First-principles data

At the HSE06-D3//r2SCAN+rVV10 level, CO adsorbed on amorphous SiO2 with 4.1 F per nm² (adsorbed without dissociation, 0.69/nm²) (remark: not checked against measurements; one small patch, and a learned potential made the glass; the surface is metastable, as it has a lower form) shows an adsorption energy, defined as E(adsorbate/surface) − E(surface) − E(free adsorbate) of -0.24 eV. At the HSE06-D3//r2SCAN+rVV10 level, AlMe2Cl adsorbed on β-Si3N4(0001) with 6.0 F and 6.0 NH per nm² (coverage 0.67 per nm², intact) (remark: not checked against measurements; counts from the monomer, though the vapour can be largely dimers) shows an adsorption energy, defined as E(adsorbate/surface) − E(surface) − E(free adsorbate) of -0.97 eV. According to rev-vdW-DF2, AlI3 adsorbed on NiAl(110) exposing both Al and Ni atoms (remark: this method missed its lab check) has an energy of adsorption (negative = exothermic) of -2.06 eV and an energy of formation from Al(s), HI(g) and H2(g) of -4.77 eV. According to RPA@PBEsol//r2SCAN+rVV10, SiMe3(NMe2) adsorbed on bare monoclinic ZrO2(-111) (coverage 0.75 per nm², intact) (remark: not checked against measurements) has an adsorption energy, defined as E(adsorbate/surface) − E(surface) − E(free adsorbate) of -1.13 eV. According to r2SCAN+rVV10//rev-vdW-DF2, NH3 on the (110) surface of molybdenum precovered with 1.8 CH2CHCH2 species per nm² (cell cross-section 1.12 nm^2) (remark: the same calculation in rev-vdW-DF2 missed its lab check on clean surfaces) has an energy of adsorption (negative = exothermic) of -1.06 eV and an adsorption energy difference from the bare surface (positive if weaker) of 0.15 eV. At the HSE06-D3//r2SCAN+rVV10 level, HfCl4 adsorbed on Si(111), with one CH3 on each top Si atom (coverage 0.87 per nm², intact) (remark: not checked against measurements) shows an adsorption energy, defined as E(adsorbate/surface) − E(surface) − E(free adsorbate) of -0.47 eV. At the r2SCAN+rVV10 level, H adsorbed on the clean a-HfO2 surface (0.84 adsorbates per nm²) (remark: not checked against measurements; one small patch, and a learned potential made the glass) shows an adsorption energy, defined as E(adsorbate/surface) − E(surface) − E(free adsorbate) of -1.89 eV and an adsorption energy per half H2 molecule consumed, free H2 as reference of 0.44 eV. At the rev-vdW-DF2//r2SCAN+rVV10 level, H2O adsorbed on fluorinated bixbyite Y2O3(111), with 3.1 bridging F per nm² (coverage 0.52 per nm², intact) (remark: not checked against measurements) shows an adsorption energy, defined as E(adsorbate/surface) − E(surface) − E(free adsorbate) of -1.01 eV. At the ωB97M-V//r2SCAN+rVV10 level, (benzene)(1,3-cyclohexadiene)ruthenium adsorbed on amorphous Al2O3 with 7.2 OH per nm² (adsorbed without dissociation, 0.90/nm²) (remark: not checked against measurements; one small patch, and a learned potential made the glass; the surface is metastable, as it has a lower form) shows an adsorption energy, defined as E(adsorbate/surface) − E(surface) − E(free adsorbate) of -1.10 eV. According to HSE06-D3//r2SCAN+rVV10, acetic acid adsorbed on a free monolayer of MoS2, with one top S in 16 missing (adsorbed without dissociation, 0.72/nm²) (remark: not checked against measurements) has an adsorption energy, defined as E(adsorbate/surface) − E(surface) − E(free adsorbate) of -0.46 eV. At the RPBE-D3//r2SCAN+rVV10 level, In(NMe2)3 adsorbed on bare bixbyite In2O3(111) (coverage 0.56 per nm², intact) (remark: not checked against measurements; counts from the monomer, though the vapour can be largely dimers) shows an adsorption energy, defined as E(adsorbate/surface) − E(surface) − E(free adsorbate) of -3.00 eV. At the r2SCAN+rVV10 level, SiH2(NEt2)2 adsorbed on bare Ru(0001) (adsorbed without dissociation, 0.63/nm²) (remark: this method missed its lab check; at best metastable, as a reacted form is lower in r2SCAN+rVV10) shows an adsorption energy, defined as E(adsorbate/surface) − E(surface) − E(free adsorbate) of -1.58 eV. At the r2SCAN+rVV10//rev-vdW-DF2 level, Si-terminated hexagonal MoSi2(10-11) with adsorbed CH3C(CH2)CH3 (remark: the same calculation in rev-vdW-DF2 missed its lab check) shows an energy of adsorption (negative = exothermic) of -1.53 eV and a formation energy with CH4(g) and H2(g) as reference states of 2.17 eV. At the optB88-vdW//rev-vdW-DF2 level, CH4 adsorbed on Co(0001) (remark: the same calculation in rev-vdW-DF2 missed its lab check) shows an energy of adsorption (negative = exothermic) of -0.17 eV. At the optB88-vdW//rev-vdW-DF2 level, cyclo[CH2CH2CH2CH2CH2]* on N/Ti-terminated TiN(100) (remark: the same calculation in rev-vdW-DF2 missed its lab check) shows an energy of adsorption (negative = exothermic) of -0.58 eV and a formation energy with CH4(g) and H2(g) as reference states of 2.89 eV. At the RPBE-D3//r2SCAN+rVV10 level, RuCpEt(CO)2 adsorbed on bare Cu2O(111) (coverage 0.81 per nm², intact) (remark: not checked against measurements; the surface is metastable, as it has a lower form) shows an adsorption energy, defined as E(adsorbate/surface) − E(surface) − E(free adsorbate) of -1.40 eV. According to r2SCAN+rVV10, SiMe2(NMe2)2 adsorbed on hydroxylated wurtzite ZnO(10-10), with 3.0 terminal OH, 3.0 bridging OH and 3.0 H2O per nm² (coverage 0.75 per nm², intact) (remark: not checked against measurements) has an adsorption energy, defined as E(adsorbate/surface) − E(surface) − E(free adsorbate) of -0.86 eV. According to vdW-DF2, Mo(NMe2)4 adsorbed on bare RuO2(110) (adsorbed without dissociation, 0.85/nm²) (remark: the same calculation in r2SCAN+rVV10 missed its lab check; at best metastable, as a reacted form is lower in r2SCAN+rVV10) has an adsorption energy, defined as E(adsorbate/surface) − E(surface) − E(free adsorbate) of -3.32 eV. According to optB88-vdW//rev-vdW-DF2, O3 on O/Ir(111) at an O precoverage of 5.8 atoms/nm² (cell cross-section 1.03 nm^2) (remark: the same calculation in rev-vdW-DF2 missed its lab check on clean surfaces; an adsorbed state may be short-lived; it may split as it lands) has an energy of adsorption (negative = exothermic) of -2.53 eV and an adsorption energy difference from the bare surface (positive if weaker) of 0.20 eV.